Computed values

* amorphous SiO$_{2}$ with a surface OH density of 4.1 nm⁻², reaction O-H* + O-B(OiPr)2* → (O)2B(OiPr)* + iPrOH (later ligand exchange; following O-H* + B(OiPr)3 → O-B(OiPr)2* + iPrOH; the grafted B is bonded to one O of the surface), cell area 1.45 nm²: r²SCAN+rVV10 (remark: one patch of a glass that a learned potential made; charges from the smooth valence density) Bader charge of the reacting B atom at the transition state 2.41 e